Simulation summary

[GAM] ordered Sr0.75Ca0.25S (space group Cmmm, orthorhombic): volume per atom = 27 Å3/atom
[r2SCAN+SOC] MoAl4 (space group I4/m, tetragonal), (1 1 0) facet, t_film = 9.3 Å: DOS near EF (about ±0.2 eV) = 0.552 states/eV per atom